single Hf adatom on one-layer MoS2 by r2SCAN+rVV10 -> shortest distance to an S atom at the transition state of the lowest-barrier hop 2.35 Å, height above the topmost atom of the clean surface at the saddle point of the lowest-barrier hop 1.62 Å, Bader partial charge at the lowest-barrier hop's transition state 1.18 e, magnitude of the adatom's Hirshfeld spin moment at the transition state of the lowest-barrier hop 1.90 μ_B